First-principles data

We ran r²SCAN+rVV10 on monoclinic Sn2ZnBaS6 (space group C2/c, #15) and found that its n-type DOS effective mass is 0.45 m_0, its effective DOS Nc (T = 300 K) is 7.5e+18 cm^-3, its energy offset of the second conduction band from the first is 0.36 eV, its hole effective mass mp* is 1.0 m_0, its hole density-of-states effective mass is 1.2 m_0 and its effective DOS Nv (T = 300 K) is 3.1e+19 cm^-3.

When tetragonal PtMoZr2 (space group P4/mmm, #123) is calculated with r2SCAN, the partial DOS of Zr 4d states at EF per eV and Zr atom is 0.46, the partial DOS of Mo 4d states at EF per eV and Mo atom is 1.09 and the partial DOS of Pt 5d states at EF per eV and Pt atom is 0.15.

When monoclinic Co2NiLi3O6 (space group C2/m, #12) is calculated with r²SCAN+U, the effective mass of electrons is 2.50 m_0.

When hexagonal YTmH2Br4 (space group P-6m2, #187) is calculated with r²SCAN+rVV10, the mn* parallel to the (001) plane is 2.1 m_0 and the me* along c is 1.3 m_0.

We ran r²SCAN+rVV10 on monoclinic Ru2OBr8 (space group C2/m, #12) and found that its V/N is 27.0 Å3/atom.

When monoclinic MgF2·2H2O (space group C2/m, #12) is calculated with r²SCAN+rVV10, the electron effective mass along b is 0.51 m_0, the electron effective mass m* along a direction tilted 13° from the reciprocal axis a* is 0.52 m_0 and the effective mass of electrons at an angle of 13° to the crystallographic c axis is 0.53 m_0.

When monoclinic Y2Se3 (space group C2/m, #12) is calculated with r²SCAN+rVV10, the yttrium 4d occupation number per atom is 1.8, the selenium 4p occupation number per atom is 4.7 and the centroid of the occupied Se 4p PDOS (E_VBM = 0) is -1.84 eV.

When Am2ClF6 (space group C2/m) is calculated with r2SCAN, the saturation magnetization is 0.94 T and the spin polarization of the density of states at the Fermi level is 100 %.

When orthorhombic Ag4Y3Si4 (space group Immm, #71) is calculated with r2SCAN, the yttrium 4d occupation number per atom is 2.2, the EF-referenced center of mass of the occupied Y 4d partial DOS is -2.59 eV, the silver 4d occupation number per atom is 9.7, the EF-referenced center of mass of the occupied Ag 4d partial DOS is -5.62 eV, the silicon 3p occupation number per atom is 3.3 and the EF-referenced center of mass of the occupied Si 3p partial DOS is -2.93 eV.

We ran r2SCAN on ZrAu6In (space group C2/m) and found that its CIE L* is 83, its CIE a* is 2, its color parameter b* is 3 and its C*ab is 3.

When dolomite-type BaTiB2O6 (space group R-3, #148) is calculated with r2SCAN, the stiffness matrix element C11 is 293 GPa, the stiffness matrix element C12 is 83.3 GPa, the stiffness matrix element C13 is 72.7 GPa, the stiffness matrix element C33 is 87.8 GPa, the stiffness matrix element C44 is 25.1 GPa and the stiffness matrix element C14 is 12.9 GPa.

We ran r2SCAN on Ba2GaAl2 (space group C2/m) and found that its formation energy from the elements is -0.32 eV atom⁻¹.

When orthorhombic NH4F·NH3 (space group Pca21, #29) is calculated with r²SCAN+rVV10, the modulus of elasticity in shear is 6.8 GPa, the E-modulus is 18.5 GPa, the Poisson ratio is 0.37, the density is 1.09 g cm⁻³, the K is 23.4 GPa and the universal elastic anisotropy index is 0.24.

When tetragonal Al9Ag4Sr (space group I4/mcm, #140) is calculated with r2SCAN, the resistivity–mean free path product along the worst axis is 19.9 ×10⁻¹⁶ Ω m².

We ran r²SCAN+rVV10 on monoclinic PaCsSe2Cl (space group P21/m, #11) and found that its centroid of the occupied Se 4p PDOS (E_VBM = 0) is -2.86 eV, its chlorine 3p occupation number per atom is 5.4 and its centroid of the occupied Cl 3p PDOS (E_VBM = 0) is -4.41 eV.

When monoclinic GeSbSe (space group C2/m, #12) is calculated with r²SCAN+rVV10, the effective electron mass at 25° to the [101] direction is 0.26 m_0, the electron effective mass along b is 0.39 m_0 and the effective electron mass at 2° to the [10−1] direction is 1.4 m_0.

We ran r²SCAN+U on tetragonal TiCrAlO6 (space group P42nm, #102) and found that its formation energy from the elements is -2.64 eV atom⁻¹.

We ran r2SCAN on cubic AlW (space group Fd-3m, #227) and found that its V/N is 15.0 Å3/atom.

We ran r2SCAN on hexagonal PdNbS2 (space group P63/mmc, #194) and found that its palladium 4d occupation number per atom is 9.2, its EF-referenced center of mass of the occupied Pd 4d partial DOS is -1.97 eV, its niobium 4d occupation number per atom is 4.2, its sulfur 3p occupation number per atom is 4.4 and its EF-referenced center of mass of the occupied S 3p partial DOS is -4.06 eV.

When YMgZnGa (space group F-43m) is calculated with r2SCAN, the reflection dip wavelength λ_dip is 710 nm and the reflectivity at the dip wavelength is 43 %.

We ran r²SCAN+rVV10 on orthorhombic ordered SnSe1.5S0.5 (space group Pmn21, #31) and found that its effective mass of electrons in the layer plane is 0.32 m_0, its n-type DOS effective mass is 0.73 m_0, its effective DOS Nc (T = 300 K) is 1.6e+19 cm^-3, its energy offset of the second conduction band from the first is 0.00 eV, its hole effective mass mp* is 1.2 m_0 and its in-plane mh* is 0.98 m_0.

We ran r²SCAN+rVV10 on tetragonal SnInRbCl4 (space group I4mm, #107) and found that its V/N is 34.4 Å3/atom.

When CuAlF6 (space group R-3) is calculated with r2SCAN, the calculated derivative of the smallest direct gap with respect to ln V is -2.06 eV, the logarithmic volume derivative of the magnetic moment is -0.01 and the K is 51.2 GPa.

We ran r²SCAN+U+rVV10 on cubic TiSrCs2Cl6 (space group Fm-3m, #225) and found that its calculated band gap is 2.08 eV.